Calculated properties

amorphous Si3N4 with 4.3 NH2 and 4.3 NH per nm², reaction N-H* + MoO2Cl2 → N-MoO2Cl* + HCl at a full inhibitor layer of CF3C2H4SH (bound by CF3C2H4SH + NH2* → C3H4SF3* + NH3; 3.4 per nm²), less one molecule per cell,, 1.16 nm² cell by optB88-vdW//r²SCAN+rVV10 (remark: not checked against measurements; a lower path may exist; its edge-sharing tetrahedra may be unusually reactive; one patch of a glass that a learned potential made; the reference layer relaxed to a lower form; the slab has a lower form) -> transition-state energy (relative to the separated reactants) 0.17 eV, activation barrier (from the adsorbed state) 1.06 eV
corundum (aluminium oxide), point defect C_O, charge 0, spin 1, about C2 symmetry, nucleus: O with 4 Al at 1.85 to 1.98 Å, 2.72 Å from the atom with the most spin, mean of 2 alike by PBEsol on HSE06 geometries -> isotropic ¹⁷O hyperfine coupling a -4.47 MHz, axial ¹⁷O hyperfine coupling b (A∥ = a + 2b) -3.14 MHz, quadrupole coupling eQVzz/h of ¹⁷O 2.32 MHz, net spin on the atom (in its Voronoi cell) 0.037 electrons